DFT results

We ran r2SCAN on HSE06 geometries on a nearest-neighbor Al_Y–Al_Y pair in cubic yttrium oxide [Ia-3] (charge -1, spin 1/2, on the Y site with 6 O at a mean 2.28 Å and the Y site with 6 O at a mean 2.28 Å, about C1 symmetry, nucleus: Y with 6 O at 2.27 to 2.35 Å, 3.8 Å from the atom with the most spin) and found that its integrated spin magnetization in the atom's Voronoi volume is 0.093 electrons. We ran r2SCAN+rVV10 on the etch step *Al + *OH + HF(g) → *Al-F + H2O(g) (HF turning OH into H2O) on alpha-Al2O3(1-102) bearing 4.1 terminal OH/nm² and 4.1 bridging OH/nm² (1.22 nm² cell) and found that its calculated energy gap E_g of the thin slab with its surface states prior to the reaction is 5.19 eV and its calculated E_g (thin slab with surface states, after the step, any gaseous product desorbed) is 5.02 eV. We ran r2SCAN+rVV10 on rescaled PBEsol geometries on the solute element Pb at the (111)-oriented free surface of Cu (copper) [Fm-3m] (unreconstructed, with the A step (close-packed, with a square microfacet), on the vicinal (557) surface with terraces 12.4 Å wide, one Pb per 7.6 Å of step) (remark: this method missed its lab check; sensitive to the k-mesh) and found that its terrace-to-step segregation energy (lowest-energy site on each, positive for enrichment at steps) is 0.34 eV, its change in step formation energy per unit length when Pb moves from a terrace site to a step site is -45 meV/Å, its log10 enrichment factor of the preferred step site over the preferred terrace site from dilute-limit Boltzmann statistics at 25 °C is 5.8, its log10 enrichment factor of the preferred step site over the preferred terrace site from dilute-limit Boltzmann statistics at 200 °C is 3.6 and its log10 enrichment factor of the preferred step site over the preferred terrace site from dilute-limit Boltzmann statistics at 400 °C is 2.6. When solid LiMg(hmds)3 (molecular crystal, space group P-1, 2 formula units per primitive cell) is calculated with PBE0-D4//rev-vdW-DF2 (remark: the same calculation in rev-vdW-DF2 missed its lab check on differences between like compounds), the sublimation energy at 0 K without ZPE is 124.4 kJ mol⁻¹, the sublimation enthalpy at 298 K, estimated as the static lattice energy magnitude minus 2RT is 119.4 kJ mol⁻¹ and the D4 London dispersion contribution to the sublimation energy (no vibrations) is 151.4 kJ mol⁻¹.